Compound & Case & Method & Remark & Result \\
\hline
Si(111), with one H on each top Si atom & etch step H2O2(g) → H2O (near the surface, with no covalent bond to it) + O (on its neighbour Si and the site's own Si), with the surface's Si-Si (the named bond) parted (the first reaction of H2O2 near the Si-Si back bond of (*Si)2SiF2; once the site has reacted with 1 HF), 1.15 nm² cell & transition-state theory on HSE06-D3(BJ)//r2SCAN+rVV10 with a ωB97M-V cluster correction & r2SCAN+rVV10 missed its lab check on barriers; another bond may react more easily & log10 of the rate of crossing the barrier in s⁻¹ (from the gas at 1 Torr, per free site, 25 °C) -8.4; log10 of the rate of crossing the barrier in s⁻¹ (from the gas at 1 Torr, per free site, 250 °C) -4.2; log10 of the rate of crossing the barrier in s⁻¹ (from the gas at 1 Torr, per free site, 600 °C) -1.7; log10 of the rate constant of crossing the barrier in s⁻¹ (from the adsorbed state, 25 °C) -2.5; log10 of the rate constant of crossing the barrier in s⁻¹ (from the adsorbed state, 250 °C) 3.5; log10 of the rate constant of crossing the barrier in s⁻¹ (from the adsorbed state, 600 °C) 6.7 \\
amorphous Ga-Zn oxide (Ga:Zn = 2:1) & O atom (bonded to 2 Ga and 1 Zn at 1.85 to 2.05 Å), defect-free, quenched sample 2 & LAK on r2SCAN geometries & such values missed their lab check; a learned potential made the glass & quadrupole coupling C_Q of ¹⁷O 4.71 MHz \\